First-principles data

| formula | space group | case | method | result |
|---|---|---|---|---|
| cubic Ge1 Rh1 | Pm-3m, #221 | +2.25% shear deformation between [110] and [001] | SCAN | density of states within about 0.2 eV of the Fermi level 1.056 states/eV per atom; mean Fermi velocity 3.774 10⁵ m/s; energy relative to the unstrained cell 1.041 meV/atom; shear stress 1.022 GPa |
| trigonal Be1 Hg1 S4 Zn2 | P3m1, #156 | - | MACE-MPA-0 (machine-learned potential) | elastic constant C44 24.60 GPa; Poisson's ratio (Hill average) 0.317; longitudinal speed of sound in a polycrystal 4.695 km/s; transverse speed of sound in a polycrystal 2.432 km/s; elastic Debye temperature 297.4 K |
| rhombohedral Ge1 Hf2 O10 Zr2 | R-3m, #166 | - | MACE-MPA-0 (machine-learned potential) | bulk modulus 232 GPa |
| Al2Te3 | R3 | +4.5% shear strain between [1-100] and [0001] | PBE | energy relative to the unstrained cell 2.229 meV/atom; shear stress 0.483 GPa |